DFT results

Calculations on gaseous ReCl4I with ωB97M-V//ωB97X-D3(BJ) (remark: the singlet is spin-contaminated, so the true gap may be twice this; strong spin-orbit coupling is left out) yield a singlet–triplet gap (E_S − E_T) of 32.4 kJ/mol.